Computed values

monoclinic PbTi3O7 (P21/m), Zr atom occupying a Ti lattice site (site 3 of 3), on 1 of 12 sublattice sites by r²SCAN+rVV10 => energy of substitution -0.66 eV
hexagonal Co3Si (P63/mmc), As atom occupying a Si lattice site, on 1 of 6 sublattice sites by DFT (r2SCAN) (remark: doubtful: the cells may be in different spin or electronic states, so their differences needn't come from the stated change) => energy of substitution 1.31 eV
rhombohedral Ba2Au6ZnGa (R-3m), Cd atom occupying a Ga lattice site, on 1 of 4 sublattice sites by PET-MAD-S 1.6 (machine-learned potential) => energy of substitution 1.05 eV
orthorhombic Y2NCl3 (Pbcn), Br atom occupying a Cl lattice site (3-fold site), on 1 of 12 sublattice sites by MACE-MPA-0 (machine-learned potential) => energy of substitution 0.53 eV
monoclinic In3SbS6 (P21/m), Si atom occupying a Sb lattice site, on 1 of 4 sublattice sites by DFT (PBEsol) (remark: doubtful: this method may have relaxed the cell to another structure than the given one) => energy of substitution 0.54 eV
Cu2Ga2S3Te (C2), Pb substituting for Ga, 1 in 8 by DFT (PBEsol) => energy of substitution 1.53 eV
orthorhombic CoNi5Ge2 (Pbam), Zn atom occupying a Ge lattice site, on 1 of 8 sublattice sites by MACE-MPA-0 (machine-learned potential) => energy of substitution 0.56 eV
hexagonal InGaAlN3 (P63mc), Pb atom occupying an In lattice site, on 1 of 8 sublattice sites by hybrid DFT (HSE06) (remark: doubtful: it includes the strain energy of another functional's geometry) => energy of substitution 2.97 eV